First-principles data

With r²SCAN, we obtain for MgCdTe4 (R-3, No. 148) (temperature: 900, doping: 19) an n-type complexity factor N_v*K* at 900 K and n = 10¹⁹ cm⁻³ of 0.8, a ratio of the maximum n-type power factor along the best axis to the worst-axis power factor at the same carrier concentration and 900 K of 1.0, a p-type complexity factor N_v*K* at 900 K and p = 10¹⁹ cm⁻³ of 3.2 and a peak σS² along the most favourable axis relative to σS² along the least favourable axis at equal p-type doping (900 K) of 1.0.